{"compound": "Cu2Pd3V", "space_group": "P4/mmm", "method": "r2SCAN+SOC", "atomic volume [Å3/atom]": 13.5}
{"compound": "MoCaBa2O6", "space_group": "C2/m", "system": "point defect Va(Ba)⁰, 30-atom supercell", "method": "r2SCAN meta-GGA", "M_tot per cell [Bohr magnetons]": 2, "largest on-site spin moment [Bohr magnetons]": 0.738}
{"compound": "Co8N", "space_group": "Fm-3m", "system": "(111) slab, 12.3 Å slab", "method": "MACE-MPA-0 (machine-learned potential)", "surface formation energy [J/m²]": 2.38}
{"compound": "Cd3Mg2S3Se2", "space_group": "R3m", "system": "(11-20) slab, 8.3 Å slab", "method": "PET-MAD-S 1.6+D3(BJ) (machine-learned potential)", "surface formation energy [J/m²]": 0.58}
{"compound": "Na2HgSnSe4", "space_group": "I-4", "system": "(100) surface, 16.8 Å film", "method": "r2SCAN+D3(BJ)", "ionization potential [eV]": 5.85}
{"compound": "Pt2Sr2SiGe5", "space_group": "Amm2", "method": "r2SCAN-L", "remark": "doubtful: it includes the strain energy of another functional's geometry", "formation enthalpy [eV per atom]": -0.59}
{"compound": "Ni2Co3Fe2", "system": "(100)-cut slab, film thickness ~8 Å, plane indexed on the ordered lattice, Ru replacing the outermost Fe atoms", "method": "HSE06 hybrid DFT", "magnetization M [μB per atom]": 1.83}
{"compound": "Mo6Nb5Ti", "space_group": "Immm", "method": "r2SCAN+SOC", "electronic density of states near the Fermi level (within about 0.4 eV) [states/eV per atom]": 0.856}
{"compound": "Si5CGe4", "space_group": "Cm", "system": "point defect Al(Si) (site 4 of 5), site fraction 1/20", "method": "HSEsol", "electronic density of states near the Fermi level (within about 0.4 eV) [states/eV per atom]": 0.088}
{"compound": "VMgN2", "space_group": "R-3m", "system": "(11-20) slab, 5.8 Å slab", "method": "r2SCAN+SOC", "electronic density of states near the Fermi level (within about 0.2 eV) [states/eV per atom]": 0.223, "largest on-site spin moment [Bohr magnetons]": 1.054, "maximum absolute site-resolved orbital moment m_orb [Bohr magnetons]": 0.011}
{"compound": "AlAg2Au5", "space_group": "Pbam", "system": "(100) slab, 8.4 Å slab", "method": "GGA-PBEsol", "vacuum work function [eV]": 4.75}
{"compound": "Sr6N2OF3", "space_group": "C2/m", "system": "point defect Cu(i)⁰, pure-element reservoirs, 36-atom supercell", "method": "GGA-PBEsol", "defect formation enthalpy ΔHf [eV]": 2.90}
{"compound": "Cd2MgS3", "space_group": "Cmc21", "system": "(100) slab, 12.2 Å slab", "method": "HSEsol+SOC", "ionization potential [eV]": 6.97}
{"compound": "Al5CuPtSr", "space_group": "Imm2", "system": "(010) slab, 14.6 Å slab", "method": "GGA-PBEsol", "electronic density of states near the Fermi level (within about 0.2 eV) [states/eV per atom]": 0.322}
{"compound": "PdScSi", "space_group": "Pnma", "system": "(001) slab, 11.2 Å slab", "method": "r2SCAN+SOC", "surface formation energy [J/m²]": 1.88}
{"compound": "ZnCuScMg", "space_group": "F-43m", "method": "HSE06 hybrid DFT", "remark": "doubtful: it includes the strain energy of another functional's geometry", "formation enthalpy [eV per atom]": -0.26}